First-principles data

| Compound | Symmetry | Case | Functional | Remark | Result |
|---|---|---|---|---|---|
| ordered Hf0.5Zr0.5O2 | No. 7 | Rh incorporated on the Hf sublattice (Rh_Hf), spin-polarized, total moment 2 μB at charge state +1 and 1 μB at charge state 0 | HISS | such values missed their lab check | Franck–Condon shift d_FC in charge state +1, from the geometry of charge state 0 1.03 eV; S_HR in charge state +1, from the geometry of charge state 0 30; 1D effective phonon energy ħΩ, charge +1, +1/0 CCD 28 meV; Franck–Condon shift d_FC in charge state 0, from the geometry of charge state +1 1.11 eV; S_HR in charge state 0, from the geometry of charge state +1 32; 1D effective phonon energy ħΩ, charge 0, +1/0 CCD 29 meV |
| bare Cu(111) surface | - | C atom (bonded to 3 H and C; one of 3 alike) of intact adsorbed tBuNH2, coverage = 1.14/nm2 | RPBE ΔSCF on r2SCAN+rVV10 geometries | its lab check passed, but had no case like this; the hole is probably overscreened in this small cell | C 1s core-level binding energy (CLBE, Fermi-level reference, aligned to one measured peak) 284.94 eV |
| amorphous Ga-Zn-O with Ga:Zn = 2:1 | - | O atom (bonded to 3 Ga at 1.88 to 1.91 Å), melt-quench model no. 8, without defects | LAK on r2SCAN geometries | such values missed their lab check; a learned potential made the glass | C_Q(¹⁷O) 5.03 MHz |
| zinc blende Si0.5Ge0.5 | - | Ir incorporated on the Si sublattice (Ir_Si), an ordered alloy, charge 0, spin 1/2, about C3v symmetry, nucleus: Si with 4 Ge at 2.40 Å, 6.9 Å from the atom with the most spin, mean of 3 alike | hybrid DFT (HSE06) | - | Voronoi atomic spin population ρ 0.003 electrons; PAW-sphere p spin population of the atom 0.001 electrons |
| bare Ni(111) | - | ordered monolayer of the thiol C11H25NS (R-SH → RS* + ½ H2, R = 11-aminoundecyl), 4.81 molecules per nm², 1 per cell | rev-vdW-DF2 | this kind of calculation missed its lab check | monolayer height, measured from the uncoated surface's highest atom to the molecules' highest atom with H omitted 14.2 Å |
| bare (10-10) β-Si3N4 | - | surface N atom (bonded to 3 Si, and to Al of the adsorbate; level with the adsorbate-free surface's top heavy atom) beside reacted AlCl3 (split into AlCl (on N) and 2 × Cl (on Si)), coverage = 0.76/nm2 | HSE06 ΔSCF on r2SCAN+rVV10 geometries | its lab check passed, but had no case like this; other products may be lower | E_B(N 1s) (adsorbate-free surface E_vac = 0, calibrated to one experimental line) 404.42 eV; N 1s core-level shift with respect to the substrate line 0.83 eV |
| ZrSiO4 | No. 141 | P incorporated on the Si sublattice (P_Si), spin-polarized, total moment 0 μB at charge state +1 and 1 μB at charge state 0 | DD-r2SCAN | one charge is never the lowest (negative U); from an extrapolated curve; such barriers missed their lab check, and real ones can be far lower | classical activation energy for electron capture at charge +1, from the CC diagram 0.02 eV; Marcus barrier for conduction-band electron capture by the +1 charge state 0.01 eV |
| clean titanium (0001) surface | - | ordered monolayer of the thiol C18H38S (R-SH → RS* + ½ H2, R = octadecyl), surface density 4.49 molecules per nm², 1 in each cell | optB88-vdW on rev-vdW-DF2 geometries | not checked against measurements; r2SCAN+rVV10's magnetism here may be an artefact; without spin, though the layer may be magnetic | per-molecule reaction energy ΔE_r (from the uncoated surface and gaseous reactant, ΔE_r < 0 favorable) -4.82 eV |
| amorphous Ga2O3 (a-Ga2O3) | - | Ga atom (bonded to 4 O; 3.91 Å from the defect) at an O vacancy holding one H (charge -1; as H on metal; the missing O was bonded to 3 Ga; nearest metals Ga at 1.7 Å, Ga at 1.7 Å, Ga at 2.0 Å, Ga at 3.3 Å and Ga at 3.3 Å) | DFT (r2SCAN) | such values missed their lab check; a learned potential made the glass; metals trap two of the electrons; the sign means little, as η is near 1 | ⁷¹Ga quadrupole coupling constant (C_Q) 14.1 MHz; electric field gradient asymmetry parameter 0.97 |
| the reactant complex of the gas-phase ligand exchange Al(CH3)2Cl + TiCl4 → Al(CH3)Cl2 + Ti(CH3)Cl3 | - | singlet | PBE0-D3(BJ)//ωB97X-D3(BJ) | not checked against measurements | enthalpy change from the free reactants at 298 K -52.4 kJ mol⁻¹ |
| bare θ-TaN(0001), ending in Ta | - | surface Ta atom (bonded to H and 3 N, and to C and Si of the adsorbate; 0.1 Å above the adsorbate-free surface's top heavy atom) beside reacted SiMe2(NMe2)2 (split into C4H12NSi (on Ta) and C2H6N (on Ta)), coverage = 1.12/nm2 | PBEsol ΔSCF on r2SCAN+rVV10 geometries | its lab check passed, but had no case like this; the surface is metastable, as it has a lower form; other products may be lower | Ta 4f7/2 core-level shift with respect to the substrate line -0.64 eV |
| polar Pca2₁ phase of ZrO2 with 12.5 cat.% Ce | - | (111) film, +2% biaxial strain, Zr28Ce4O64 SQS cell, homogeneous polarization switching via Pbcm with O crossing the cation planes | DFT-PBEsol | the same calculation in r2SCAN+rVV10 missed its lab check; real films switch at far lower fields | forward intrinsic coercive field (maximum-slope estimate from the switching path) 14.1 MV/cm; intrinsic coercive field from the maximum slope of the switching path, backward 14.2 MV/cm |
| bixbyite In2O3 | - | Mo–Si defect pair (Mo_In–Si_In), charge +2, spin 1, on the In site with 6 O at a mean 2.19 Å and the In site with 6 O at a mean 2.19 Å, about C1 symmetry, nucleus: Si with 4 O at 1.68 to 1.70 Å, part of the defect, 3.38 Å from the atom with the most spin | PBEsol on HSE06 geometries | the isotropic part lacks core polarization | isotropic hyperfine constant a(²⁹Si) -4.15 MHz; silicon-29 dipolar hyperfine coupling constant (A∥ − A_iso)/2 -0.27 MHz |
| α-quartz SiO2(0001) surface with 9.7 F atoms/nm² | - | etch step (*O)SiF3 + H(g) → *O• + SiHF3(g) (H• breaking the last Si-O back bond, from the Si side; once the site has reacted with 1 HF), in-plane cell area of 1.44 nm² | r2SCAN+rVV10 | not checked against measurements | reactant adsorption energy (negative if bound) -0.04 eV; energy of the separated products relative to the separated reactants 2.09 eV; reaction energy from separated reactants to adsorbed products 1.60 eV; energy required to desorb the volatile reaction product 0.50 eV |
| clean RuAl(110) surface | - | O atom (bonded to C; O-C 1.18 Å; one of 2 alike) of intact adsorbed dicobalt hexacarbonyl tert-butylacetylene, coverage = 1.00/nm2 | r2SCAN ΔSCF on r2SCAN+rVV10 geometries | its lab check passed, but had no case like this; partly dissociated, with a bond stretched by over 18%; at best metastable, as a reacted form is lower | O 1s core-level binding energy (CLBE, Fermi-level reference, aligned to one measured peak) 530.74 eV |
| reaction PtF6(g) + 3 chd(g) → Pt(s) + 3 C6H6(g) + 6 HF(g) | - | chd: 1,3-cyclohexadiene | RPBE//rev-vdW-DF2 | this method missed its lab check, putting depositions too far uphill | reaction energy (electronic) -9.36 eV; free energy of reaction, ΔG_r, at 200 °C and a partial pressure of 1 bar for each gas -12.70 eV; free energy of reaction, ΔG_r, at 300 °C and a partial pressure of 1 bar for each gas -13.35 eV; free energy of reaction, ΔG_r, at 400 °C and a partial pressure of 1 bar for each gas -14.00 eV |
| GaAs | No. 216 | Ga vacancy at the Ga core of the Lomer edge dislocation, Burgers vector 1/2⟨110⟩, line along ⟨110⟩, glide plane (001), core structure: 5/7 ring, one defect per 16.0 Å of line | DFT (r2SCAN) | not checked against measurements; the crystal between the cell's cores is strongly sheared; a neighbour fills the vacancy at the core or in the bulk | bulk defect level (+1/-1) above E_v 0.19 eV; bulk defect level (-1/-2) above E_v 0.30 eV; bulk defect level (-2/-3) above E_v 0.53 eV |
| Cl on O's site in amorphous In-Ga-Zn oxide (In:Ga:Zn = 1:3:2) | - | at an O site originally bonded to Ga at 1.82 Å, Ga at 1.88 Å, Zn at 1.94 Å | HISS | a learned potential made the glass; not checked against measurements; one site in one model | Fermi level, counted upwards from the conduction band minimum, at which the ion takes two electrons and parts into a neutral O vacancy and a distant ion (charge +1) -0.20 eV |
| cubic Y2O3 | Ia-3 | Mn on Y's site, on the Y site with 6 O neighbours at a mean 2.28 Å, net spin 4 μB at charge 0 and 5 μB at charge -1 | HISS | such barriers missed their lab check, and real ones can be far lower | classical activation energy for electron capture at charge 0, from the CC diagram 0.24 eV; Marcus barrier for conduction-band electron capture by the 0 charge state 0.27 eV |
| amorphous In-Zn-O with In:Zn = 1:5 | - | Zn atom (bonded to 4 O; 3.23 Å from the defect) at an O vacancy holding one H (charge -1; as H on metal; the missing O was bonded to 2 In and 1 Zn; nearest metals In at 1.7 Å, Zn at 1.8 Å, In at 2.6 Å, Zn at 2.8 Å and In at 3.0 Å) | DFT (r2SCAN) | such values missed their lab check; a learned potential made the glass; it may ionize in a larger cell; metals trap two of the electrons, and in HSE06 such forms are almost never as stable as charge +1 | ⁶⁷Zn C_Q -21.9 MHz; electric field gradient asymmetry parameter 0.72 |
| InGaZnO4 | P2/m | N on O's site next to N on O's site, Ga and Zn ordered in rows, charge +1, spin 1/2, on the O site with 2 Ga and 2 Zn at a mean 1.99 Å and the O site with 2 Ga and 2 Zn at a mean 1.99 Å, about C2h symmetry, nucleus: Zn with 4 O at 1.97 to 2.25 Å and 1 N at 2.29 Å, 2.29 Å from the atom with the most spin, mean of 4 alike | PBEsol on HSE06 geometries | - | eQV_zz/h (⁶⁷Zn) 17.5 MHz; Voronoi atomic spin population ρ 0.029 electrons |
| As in place of one Ru atom 4.4 Å below the Ru(10-11) surface | - | - | RPBE on rescaled rev-vdW-DF2 geometries | the same calculation in rev-vdW-DF2 missed its lab check on pure metals | As-on-Ru defect formation energy E_f (chemical potentials: gas-phase AsH3 − 3/2 H2 for As, elemental solid for Ru) 0.43 eV |
| tetragonal P4mm PbTiO3(001) ferroelectric capacitor with Pt(001) electrodes under short-circuit boundary conditions | - | 17 cation layers with TiO2 termination, fcc Pt coherently strained to the film in-plane, ideal abrupt interfaces, single domain, full Al substitution of the outermost cation plane at the top interface, polarization directed away from the bottom interface | TASK on r2SCAN+rVV10 geometries | the same calculation in HSE06 missed its lab check; carriers spilled into the film in r2SCAN+rVV10, so barriers and fields reflect a pinned band edge, not the interface | Φ_n (P pointing away from the interface) 0.99 eV; electron barrier height for polarization directed toward the interface -0.10 eV; Schottky barrier for holes Φ_Bp (P away from the contact) 1.53 eV; φ_Bp at the interface where P points from the film into the electrode 2.62 eV |
| an O vacancy in amorphous Ga-Zn oxide (Ga:Zn = 1:5) | - | mean over 6 sites with 1 Ga + 2 Zn around the O site | hybrid DFT (HSE06) | a learned potential made the glass; not checked against measurements; the RPA puts such levels lower in energy | position of the +2/0 charge-state transition below the conduction band bottom, once each charge state has taken any downhill hop 0.31 eV |